Computed values

| compound | case | theory | min. d(O–Ga), adsorbate O to surface Ga [angstrom] | r$_{min}$(H···O), hydrogen bond O–H···O with adsorbate as H donor [angstrom] | largest change in O-H bond length on adsorption [angstrom] | largest change in C-O bond length on adsorption [angstrom] |
|---|---|---|---|---|---|---|
| EtOH adsorbed on hydroxylated β-Ga2O3(010), with 5.8 terminal OH and 5.8 bridging OH per nm² | coverage 0.73 per nm², intact | r²SCAN+rVV10 | 2.11 | 1.77 | 0.025 | 0.020 |